Task: estimate the r2SCAN meta-GGA result for monoclinic HfCr5P3 in P21/m, no. 11.
Answer: mean atomic volume 13 Å^3/atom

Task: estimate the r2SCAN meta-GGA result for orthorhombic Y2CoIrAl in Imm2, no. 44.
Answer: 400–700 nm absorption cross section per volume of a sphere in water in the small-particle limit 17 μm²/μm³ and 700–1350 nm absorption cross section per volume of a sphere in water in the small-particle limit 5.8 μm²/μm³

Q: What does r²SCAN+rVV10 give for monoclinic K2GeSe2S in C2/m, no. 12?
A: The electron mass parallel to the b-axis is 0.72 m_e, the effective electron mass at 13° to the ab-plane normal is 0.87 m_e and the electron effective mass along a direction 13° from [100] is 2.1 m_e.

Q: What does r²SCAN+U shifted to the HSE06 gap give for trigonal BiCr(PO4)2 in P-3m1, no. 164?
A: The absorption threshold for vertical transitions at α = 1 μm⁻¹ is 5.18 eV, the computed E_onset − E_g is 0.34 eV, the absorption threshold for vertical transitions at α = 10 μm⁻¹ is 5.60 eV, the linear absorption coefficient (direct transitions, 589 nm) is 0.00 per μm and the ideal solar conversion efficiency of a 0.5 micron thick PV cell without phonon-assisted absorption is 0.0 %.

Q: What does r2SCAN meta-GGA give for orthorhombic LiRu2O4 in Pnma, no. 62?
A: The plasma frequency ω_p is 2.05 eV, the √⟨v_F²⟩ is 2.21 ×10⁵ m/s, the λ × ρ_0 is 30.1 ×10⁻¹⁶ Ω m², the minimum plasma frequency is 0.50 eV, the ħω_p (max) is 3.35 eV and the resistivity–mean free path product along the best axis is 12.2 ×10⁻¹⁶ Ω m².

Task: estimate the r²SCAN shifted to the HSE06 gap + SOC result for rhombohedral RaTl2Po2 in R-3m, no. 166.
Answer: computed E_onset − E_g 0.11 eV, absorption threshold for vertical transitions at α = 10 μm⁻¹ 1.51 eV, linear absorption coefficient (direct transitions, 589 nm) 36 per μm and ideal solar conversion efficiency of a 0.5 micron thick PV cell without phonon-assisted absorption 29.4 %

Task: estimate the r2SCAN meta-GGA result for tetragonal CaAu2F8 in P4/mcc, no. 124.
Answer: 5d orbital population per Au atom (occupied states) 8.6, band center ε_5d − E_VBM of occupied Au states -2.68 eV, 2p orbital population per F atom (occupied states) 5.6 and band center ε_2p − E_VBM of occupied F states -2.83 eV

Task: estimate the r2SCAN meta-GGA result for tetragonal ScIn2Ga in P4/mmm, no. 123.
Answer: 400–700 nm absorption cross section per volume of a sphere in water in the small-particle limit 13 μm²/μm³ and 700–1350 nm absorption cross section per volume of a sphere in water in the small-particle limit 3.5 μm²/μm³

Task: estimate the r2SCAN meta-GGA result for SrMg2GaSi in I4mm.
Answer: 4s orbital population per Ga atom (occupied states) 1.5, centre of gravity of the occupied Ga 4s states with respect to the Fermi energy -6.49 eV, 4p orbital population per Ga atom (occupied states) 3.3, centre of gravity of the occupied Ga 4p states with respect to the Fermi energy -2.04 eV, 3p orbital population per Si atom (occupied states) 4.0 and centre of gravity of the occupied Si 3p states with respect to the Fermi energy -2.36 eV

Q: What does r2SCAN meta-GGA give for Au8In2Al3 in Cmmm?
A: The real permittivity ε′ at 633 nm is -24 and the absorptive part ε_2 of the complex permittivity for 633 nm light is 17.

Q: What does r²SCAN + SOC give for BiCrO4F in C2/m?
A: The band gap E_g including spin-orbit coupling (r2SCAN) is 2.39 eV.

Task: estimate the r2SCAN meta-GGA result for DyCu4In in F-43m.
Answer: spectral reflectance R(λ) at 450 nm 62 %, spectral reflectance R(λ) at 550 nm 70 %, spectral reflectance R(λ) at 633 nm 73 % and spectral reflectance R(λ) at 650 nm 73 %